Calculated properties

Crystal  Space group  System  Method  Remark  Result
Al8 Cu4 Lu1  I4/mmm, #139  -  DFT-r2SCAN  -  calculated band gap Eg 0.00 eV
Pt1 S2 Se2 Ta1  C2/m, #12  lattice parameters set to HfTaS2Se2 values  DFT (LDA)  -  density of states within about 0.2 eV of the Fermi energy 0.564 states/eV per atom
Ag2 Al3 Cu1  P3m1, #156  -  DFT-r2SCAN  doubtful  density of states within about 0.2 eV of the Fermi energy 0.231 states/eV per atom
stillwellite-type CaBPO5  -  -  AM05  doubtful: it includes the strain energy of another functional's geometry  formation energy from the elements -2.65 eV/atom
C6H2B2Cl2Se4  P-1, #2  pressure: 2 GPa  r2SCAN+D3(BJ)  -  volume 16.6 Å3/atom
Al7 Co2 Ni3 Pt2  P4/mmm, #123  -  DFT-PBEsol  without LO-TO splitting  top zone-centre optical mode 386 cm⁻¹
Al1 Lu1 Pd1  Pnma, #62  uniaxially strained by -3% along [001]  DFT-HSE06  -  calculated band gap Eg 0.00 eV
Au1 Cu2 Ga1 Lu4  R-3m, #166  -  DFT-PBEsol  -  bulk elastic modulus 91 GPa
Al1 Lu2 O6 Sc1  C2/m, #12  uniaxially strained by +3% along [010]  N12  -  hole effective mass mh* harmonically averaged over directions 1.357 m₀
Cu1 Pd7  Fm-3m, #225  -  DFT-PBEsol  -  volume 14.2 Å3/atom
Bi1 In2 Sb1  P2_1/m, #11  -  DFT-r2SCAN  doubtful: it relaxed to a cell whose proportions differ from the given one's by over 8%  volume 30.9 Å3/atom
C1 Ge7  Pmm2, #25  -  DFT-PBEsol  -  density of states within about 0.2 eV of the Fermi energy 0.071 states/eV per atom